Calculated properties

| Crystal | Symmetry | Functional | Result |
|---|---|---|---|
| LiBH4 | Cc, #9 | r2SCAN+rVV10 | energy above the lowest-energy combination of other phases 8 meV per atom |
| CaGaSi | P-6m2, #187 | r2SCAN+rVV10 | energy above the lowest-energy combination of other phases 5 meV per atom |
| Na4Zn3Ni9O16 | P-1, #2 | DFT (r2SCAN) | energy above the lowest-energy combination of other phases 34 meV per atom |
| Cs2NiAs2 | Cmcm, #63 | r2SCAN+rVV10 | energy above the lowest-energy combination of other phases -30 meV per atom |
| BaCa3Ti4O12 | Pm | r2SCAN+rVV10 | energy above the lowest-energy combination of other phases 35 meV per atom |
| K2Ag2SnSe4 | C222 | r2SCAN+rVV10 | energy above the lowest-energy combination of other phases 29 meV per atom |
| Rb2CoH5 | Cmcm, #63 | DFT (r2SCAN) | energy above the lowest-energy combination of other phases 38 meV per atom |
| Nb2V3Ga | Amm2, #38 | DFT (r2SCAN) | energy above the lowest-energy combination of other phases 24 meV per atom; DOS at EF 0.62 per eV per atom |